DFT results

the reaction InCl2(OSiH3)(g) + e⁻ → InCl(OSiH3)⁻(g) + Cl(g) was studied in CCSD(T)//ωB97X-D3(BJ) (remark: not checked against measurements), where its 0 K thermochemical limit for the reaction equals 0.34 eV.
Within PBE0-D3(BJ)//ωB97X-D3(BJ), the gas-phase dissociative electron attachment e⁻ + GaMe2(OPh) → GaMe(OPh) + CH3⁻ (remark: not checked against measurements) is found to have a 0 K thermochemical limit for the reaction of 3.19 eV.
Within PBE0-D3(BJ)//ωB97X-D3(BJ), electron-impact cracking of BF(NH3) gas to BF⁺ + NH3 + 2e⁻ (remark: not checked against measurements) is found to have a 0 K thermochemical limit for the reaction of 10.92 eV.
Within ωB97M-V//ωB97X-D3(BJ), the gas-phase ion-pair dissociation e⁻ + HfOBr2 → HfOBr⁺ + Br⁻ + e⁻ (remark: not checked against measurements) is found to have a 0 K thermochemical limit for the reaction of 8.66 eV.
Within ωB97M-V//ωB97X-D3(BJ), the gas-phase dissociative electron attachment e⁻ + Mo(CO)(PMe3) → Mo(PMe3)⁻ + CO (remark: not checked against measurements; far from the other functionals) is found to have a 0 K thermochemical limit for the reaction of 1.21 eV.
the gas-phase ion-pair formation e⁻ + ZnMe(dmae) → Zn(dmae)⁺ + CH3⁻ + e⁻ (dmae: 2-dimethylaminoethoxo) was studied in B2GP-PLYP-D3(BJ)//ωB97X-D3(BJ) (remark: not checked against measurements), where its 0 K thermochemical limit for the reaction equals 9.70 eV.
the gas-phase dissociative ionization e⁻ + Hf(NMe2)3(OH) → Hf(NMe2)2(OH) + NMe2⁺ + 2 e⁻ was studied in B2GP-PLYP-D3(BJ)//ωB97X-D3(BJ) (remark: not checked against measurements; a ground state's spin is unsure; the ion is taken intact, though it has a lower isomer), where its 0 K thermochemical limit for the reaction equals 12.98 eV.
Within PBE0-D3(BJ)//ωB97X-D3(BJ), the gas-phase ion-pair dissociation e⁻ + SbOCl → SbCl⁺ + O⁻ + e⁻ (remark: not checked against measurements) is found to have a 0 K thermochemical limit for the reaction of 11.32 eV.
Within ωB97M-V//ωB97X-D3(BJ), the gas-phase ion-pair formation e⁻ + SiH3Ph → SiH3⁻ + Ph⁺ + e⁻ (remark: not checked against measurements) is found to have a 0 K thermochemical limit for the reaction of 10.83 eV.
Within ωB97M-V//ωB97X-D3(BJ), the gas-phase ion-pair formation e⁻ + GeMe2(NMe2) → GeMe2⁺ + NMe2⁻ + e⁻ (remark: not checked against measurements) is found to have a 0 K thermochemical limit for the reaction of 9.31 eV.
Within PBE0-D3(BJ)//ωB97X-D3(BJ), the gas-phase dissociative electron attachment e⁻ + CH2FCHF → CHF=CHF + H⁻ (parent molecule: 1,2-difluoroethyl radical) (remark: not checked against measurements) is found to have a 0 K thermochemical limit for the reaction of 1.11 eV.
Within CCSD(T)//ωB97X-D3(BJ), the gas-phase electron-impact dissociative ionization e + MoF2Cl → MoF2⁺ + Cl + 2e (remark: not checked against measurements) is found to have a 0 K thermochemical limit for the reaction of 12.96 eV.
Within r²SCAN-D4//ωB97X-D3(BJ), the gas-phase ion-pair formation e⁻ + SiMe(NH2)2 → SiMe(NH2)⁺ + NH2⁻ + e⁻ (remark: not checked against measurements) is found to have a 0 K thermochemical limit for the reaction of 10.03 eV.
the gas-phase ion-pair formation e⁻ + RuF3Cl → RuF2Cl⁺ + F⁻ + e⁻ was studied in B2GP-PLYP-D3(BJ)//ωB97X-D3(BJ) (remark: not checked against measurements; a ground state's spin is unsure), where its 0 K thermochemical limit for the reaction equals 9.94 eV.
the reaction InClBr2(g) + e⁻ → InClBr⁻(g) + Br(g) was studied in B2GP-PLYP-D3(BJ)//ωB97X-D3(BJ) (remark: not checked against measurements), where its 0 K thermochemical limit for the reaction equals -0.20 eV.
Within CCSD(T)//ωB97X-D3(BJ), the gas-phase ion-pair dissociation e⁻ + SO2Br → SOBr⁺ + O⁻ + e⁻ (remark: not checked against measurements) is found to have a 0 K thermochemical limit for the reaction of 11.61 eV.
Within B2GP-PLYP-D3(BJ)//ωB97X-D3(BJ), the gas-phase dissociative ionization e⁻ + Ir(acac) → Ir + acac⁺ (rearranged) + 2 e⁻ (acac: acetylacetonato) (remark: not checked against measurements; includes a large, rough spin-orbit shift) is found to have a 0 K thermochemical limit for the reaction of 11.69 eV.
the gas-phase dissociative electron attachment e⁻ + ZrHCl → ZrH⁻ + Cl was studied in ωB97M-V//ωB97X-D3(BJ) (remark: not checked against measurements), where its 0 K thermochemical limit for the reaction equals 4.51 eV.
the gas-phase dissociative electron attachment e⁻ + CrO2HEt → CrO2Et⁻ (rearranged) + H was studied in r²SCAN-D4//ωB97X-D3(BJ) (remark: not checked against measurements; the double hybrid and the other functionals disagree), where its 0 K thermochemical limit for the reaction equals 0.34 eV.
Within CCSD(T)//ωB97X-D3(BJ), electron-impact cracking of Si(SiH3)3 gas to Si(SiH3)2⁺ + SiH3 + 2e⁻ (remark: not checked against measurements) is found to have a 0 K thermochemical limit for the reaction of 10.53 eV.
the gas-phase dissociative ionization e⁻ + SiH2(NsBu2) → SiH(NsBu2)⁺ + H + 2 e⁻ was studied in r²SCAN-D4//ωB97X-D3(BJ) (remark: not checked against measurements), where its 0 K thermochemical limit for the reaction equals 9.57 eV.
the dissociative (e,2e) ionization of gas-phase Ru(NH3) to Ru⁺ and neutral NH3 was studied in PBE0-D3(BJ)//ωB97X-D3(BJ) (remark: not checked against measurements; a ground state's spin is unsure; an atom's spin-orbit lowering may be too small), where its 0 K thermochemical limit for the reaction equals 7.72 eV.
the gas-phase dissociative ionization e⁻ + Ti(CF3)(OMe)3 → Ti(CF3)(OMe)2 + OCH3⁺ (rearranged) + 2 e⁻ was studied in r²SCAN-D4//ωB97X-D3(BJ) (remark: not checked against measurements), where its 0 K thermochemical limit for the reaction equals 11.64 eV.
Within PBE0-D3(BJ)//ωB97X-D3(BJ), the gas-phase dissociative electron attachment e⁻ + YI2 → YI⁻ + I (remark: not checked against measurements; includes a large, rough spin-orbit shift) is found to have a 0 K thermochemical limit for the reaction of 2.80 eV.
the gas-phase electron-impact dissociative ionization e + TaO2F → TaOF⁺ + O + 2e was studied in r²SCAN-D4//ωB97X-D3(BJ) (remark: not checked against measurements), where its 0 K thermochemical limit for the reaction equals 15.02 eV.
Within ωB97M-V//ωB97X-D3(BJ), the gas-phase dissociative ionization e⁻ + SnH3 → SnH2⁺ (as loosely held pieces) + H + 2 e⁻ (remark: not checked against measurements) is found to have a 0 K thermochemical limit for the reaction of 9.75 eV.
Within r²SCAN-D4//ωB97X-D3(BJ), the gas-phase ion-pair formation e⁻ + AlMe2(NSi2H6) → AlMe2⁺ + NSi2H6⁻ + e⁻ (remark: not checked against measurements) is found to have a 0 K thermochemical limit for the reaction of 8.08 eV.
electron-attachment-induced fragmentation of gaseous Zn(O2CH) into O2CH⁻ and a neutral zinc atom was studied in PBE0-D3(BJ)//ωB97X-D3(BJ) (remark: not checked against measurements), where its 0 K thermochemical limit for the reaction equals -1.25 eV.
Within PBE0-D3(BJ)//ωB97X-D3(BJ), the gas-phase ion-pair formation e⁻ + Hf(SiMe3)Cl3 → Hf(SiMe3)Cl2⁺ (rearranged) + Cl⁻ + e⁻ (remark: not checked against measurements) is found to have a 0 K thermochemical limit for the reaction of 8.03 eV.
Within r²SCAN-D4//ωB97X-D3(BJ), the gas-phase dissociative ionization e⁻ + Sb(OMe)3 → Sb(OMe)2⁺ + OCH3 + 2 e⁻ (remark: not checked against measurements) is found to have a 0 K thermochemical limit for the reaction of 10.00 eV.
Within r²SCAN-D4//ωB97X-D3(BJ), e + GaBr3(pyridine) → GaBr3⁻ + pyridine (dissociative attachment, gas phase) (py: pyridine) (remark: not checked against measurements) is found to have a 0 K thermochemical limit for the reaction of -0.71 eV.
Within PBE0-D3(BJ)//ωB97X-D3(BJ), electron-attachment-induced H2O loss from gas-phase LaCl3(OH2) giving LaCl3⁻ (remark: not checked against measurements) is found to have a 0 K thermochemical limit for the reaction of -0.49 eV.